Computed values

| crystal | case | functional | remark | energy relative to AbA BcB stacking [meV per unit cell] | interlayer spacing between the facing atomic planes [Å] |
|---|---|---|---|---|---|
| bilayer of H-MoSTe (Te-Mo-S from the bottom) on MoSe2 midway between AbA BcB and AbA CaC stacking | sites lettered from the bottom, anions in capitals, strained to a common lattice | optB86b-vdW | not checked against measurements; sensitive to the choice of valence shells | 11.97 | 3.486 |